Computed values

With r²SCAN+D4, we obtain for the Va_O× defect (site 1 of 4) in monoclinic O₂I (P2₁/c) (supercell size: 24 atoms, chemical potential limit: O-rich) an E_form of 1.53 eV. With BEEF-vdW, we obtain for the Va_Zn× defect (site 2 of 3) in monoclinic MgAu₆Zn₅ (C2/m) (vs. pure elements, 24 atoms/cell) (remark: doubtful: it includes the strain energy of another functional's geometry) an E_form of 0.09 eV. With r²SCAN, we obtain for the Sb_In× defect (next to 4 Sb) in trigonal In₃Al₃PSb₅ (P3m1) (vs. pure elements, 36 atoms/cell) an E_form of 1.64 eV. With r²SCAN+D3(BJ)-ATM, we obtain for the Sb_Sc× defect in tetragonal ScPd₆Sb (P4/mmm) (vs. pure elements, 32 atoms/cell) an E_form of 1.92 eV. Calculations on the Va_Zn× defect (site 2 of 4) in orthorhombic Zn₇SSe₆ (Imm2) (vs. pure elements, 28 atoms/cell) with r²SCAN+D4 yield an E_form of 3.87 eV. Calculations on the Xeᵢ× defect in hexagonal Y₈Te (P-62m) (supercell size: 27 atoms, chemical potential limit: Y-rich) with HSE (remark: doubtful: it includes the strain energy of another functional's geometry) yield an E_form of 4.55 eV. Calculations on the Csᵢ× defect in orthorhombic CsGaH₄ (Pnma) (vs. pure elements, 48 atoms/cell) with r²SCAN yield an E_form of 1.77 eV. With SCAN+rVV10, we obtain for the Va_Zr× defect (site 4 of 4) in orthorhombic Zr₄VC₂N₃ (Imm2) (vs. pure elements, 30 atoms/cell) (remark: doubtful: it includes the strain energy of another functional's geometry) an E_form of 3.50 eV. With r²SCAN+D4, we obtain for the Baᵢ× defect in hexagonal Ba₅Al₆ (P-6m2) (supercell size: 33 atoms, chemical potential limit: Al-rich) an E_form of 2.30 eV. With PET-OMat-S (machine-learned potential), we obtain for the Va_Ni× defect (site 2 of 4) in tetragonal RhCo₂Ni₉ (P4/mmm) (vs. pure elements, 48 atoms/cell) an E_form of 1.66 eV. With SOGGA, we obtain for the Va_Pd× defect (site 2 of 4) in monoclinic Pd₈AgZn₂ (C2/m) (vs. pure elements, 33 atoms/cell) (remark: doubtful: it includes the strain energy of another functional's geometry) an E_form of 1.64 eV. Calculations on the Mgᵢ× defect in rhombohedral ordered Ba₀.₇₅Sr₀.₂₅Mg₂ (R3m) (vs. pure elements, 48 atoms/cell) with MS-PBEl (remark: doubtful: it includes the strain energy of another functional's geometry) yield an E_form of 1.77 eV. Calculations on the Znᵢ× defect in trigonal Cd₂Zn₆S₅Se₃ (P3m1) (vs. pure elements, 48 atoms/cell) with DFT-LDA (remark: doubtful: it includes the strain energy of another functional's geometry) yield an E_form of 2.86 eV. With SevenNet-0 (machine-learned potential), we obtain for a neutral Cr vacancy in CrNi3 (P63/mmc) (24-atom cell, Ni-rich) an E_form of 0.93 eV. Calculations on the Va_Zn× defect (site 1 of 4) in monoclinic HgZn₂SSe₂ (Pm) (vs. pure elements, 24 atoms/cell) with AM05 (remark: doubtful: it includes the strain energy of another functional's geometry) yield an E_form of 3.01 eV. With AM05, we obtain for a neutral Al-on-In antisite in La6In2Al (P31m) (27-atom cell, from the pure elements) (remark: doubtful: it includes the strain energy of another functional's geometry) an E_form of 0.45 eV. With PET-MAD-S 1.6 (machine-learned potential), we obtain for the Liᵢ× defect in monoclinic Li₂HgHF₆ (C2/m) (vs. pure elements, 30 atoms/cell) an E_form of -4.94 eV. Calculations on the Va_Sn× defect (site 1 of 3) in monoclinic Pb₅Sn₃SeTe₇ (Cm) (vs. pure elements, 48 atoms/cell) with r²SCAN+rVV10 (remark: doubtful: it includes the strain energy of another functional's geometry) yield an E_form of 1.25 eV. With r²SCAN, we obtain for a neutral P-on-In antisite (site 4 of 4) in In8P5As2Sb (Amm2) (32-atom cell, from the pure elements) (remark: doubtful) an E_form of 2.54 eV. With DFT-LDA, we obtain for the Va_Zr× defect (17-fold site) in hexagonal Zr₅Ge₃O (P6₃/mcm) (vs. pure elements, 36 atoms/cell) (remark: doubtful: it includes the strain energy of another functional's geometry) an E_form of 2.89 eV. With r²SCAN+rVV10, we obtain for the Os_Fe× defect in double perovskite Ca₂FeOsO₆ (P2₁/c) (vs. pure elements, 40 atoms/cell) (remark: doubtful) an E_form of 1.95 eV. Calculations on the Va_Ge× defect in trigonal ordered Si₀.₅Ge₀.₁₂₅Sn₀.₃₇₅ (P3m1) (vs. pure elements, 32 atoms/cell) with GGA-PBEsol yield an E_form of 1.17 eV. Calculations on the Va_In× defect (site 6 of 6) in triclinic In₆P₃As₂Sb (P1) (vs. pure elements, 36 atoms/cell) with HSE (remark: doubtful: it includes the strain energy of another functional's geometry) yield an E_form of 3.24 eV. With HSE, we obtain for the Ti_Ta× defect (next to 5 Si, 4 Ta and 6 Ti) in orthorhombic Ti₅Ta₅Si₆ (Amm2) (vs. pure elements, 32 atoms/cell) (remark: doubtful: it includes the strain energy of another functional's geometry) an E_form of -0.22 eV.